DFT results

Pd2PtZr (P4/mmm, #123) by HISS (remark: doubtful: the average over energy may be far from the value at the Fermi level itself, and can even change the other way) → N(E) within ~0.4 eV of E_F 0.296 states/eV per atom
Hf2IrPd (Cmcm) by DFT-HSE06 → calculated band gap 0.00 eV